CuLiO2Sr (space group No. 115)
functional: HSE06
enthalpy of formation: -1.78 eV per atom

CoFe6Ge (space group No. 12)
functional: r²SCAN
mean density of states in a window of roughly ±0.4 eV centred on E_F: 0.496 states/eV per atom
spin polarisation near the Fermi level: -31.42 %
largest local spin magnetic moment μ_spin: 2.947 Bohr magnetons

LiSnBr3 (space group Cmc21), sheet, 2 layers
functional: vdW-DF2
conduction-band effective mass: 0.59 mₑ

Co4Ge4Ti3Zr (space group No. 8)
functional: r2SCAN+rVV10
mean density of states in a window of roughly ±0.4 eV centred on E_F: 0.775 states/eV per atom
ΔH_mix relative to TiCoGe (P63mc) and ZrCoGe (P63mc): 9.926 meV per atom

SrTe3 (space group No. 113)
functional: PBEsol
direction-averaged hole mass m_h (harmonic mean): 0.681 mₑ
isotropic shear modulus μ (Hill approximation): 21.42 GPa
E_VRH: 53.69 GPa
elastic stiffness coefficient c11: 53.57 GPa
elastic stiffness coefficient c12: 32.35 GPa

In6NPSb4 (space group Pmm2), Ge substituting for Sb (site 1 of 2), 1 in 8
functional: PBEsol
mean density of states in a window of roughly ±0.4 eV centred on E_F: 0.197 states/eV per atom

AlCuPt2 (space group No. 123), copper-site tin (SnCu), substitution level 1/8
functional: r²SCAN
substitution energy: 0.71 eV

AlCo3 (space group No. 187), (11-20) slab, 3.8 Å thick
functional: PBEsol
mean density of states in a window of roughly ±0.2 eV centred on E_F: 1.387 states/eV per atom
spin polarisation near the Fermi level: -55.58 %
largest local spin magnetic moment μ_spin: 1.885 Bohr magnetons

Mg5Rh6Sn (space group Cmmm), (010) surface, 19.7 Å film
functional: vdW-DF-cx
E_vac − E_F: 4.43 eV

L12 CoPt3, (111) slab, 8.8 Å thick
functional: optB88-vdW
E_vac − E_F: 5.42 eV

Ag8Cu (space group P-3m1), neutral Cu vacancy, 36-atom cell, Ag-rich
functional: r2SCAN+SOC
remark: doubtful: it includes the strain energy of another functional's geometry
E_f: 0.96 eV

Al8CoRu7 (space group No. 65), neutral cobalt antisite on the ruthenium site (CoRu) (site 1 of 4), 32-atom supercell, elemental reference states
functional: mBEEF
remark: doubtful: it includes the strain energy of another functional's geometry
E_f: 0.20 eV